In experiments on Cu2O (cuprite, Pn-3m), the band gap is 2.0 eV. With hybrid DFT (HSE06), we obtain for dicopper oxide in P4₂/mnm, No. 136 a calculated band gap Eg of 0.00 eV.
Calculations on Ti5Pb3 in P63/mcm (+1.2% uniaxial strain along [0001]) with mBEEF yield a calculated band gap Eg of 0.00 eV.
With HSE06+D3(BJ), we obtain for ZrNb2WSe8 in Pmm2 (on the lattice of VNb2WSe8) a calculated band gap Eg of 0.00 eV.
Calculations on Pt₂Pd₃Si₄ in P3m1, No. 156 (at p = 5 GPa) with DFT (PBEsol) yield a calculated band gap Eg of 0.00 eV.